compound; symmetry; theory; elastic constant C44 [GPa]; Poisson's ratio (Hill average); longitudinal speed of sound in a polycrystal [km/s]; transverse speed of sound in a polycrystal [km/s]; elastic Debye temperature [K]
ZnBi2TiO6; R3; SevenNet-0 (machine-learned potential); 23.49; 0.360; 3.754; 1.754; 248.6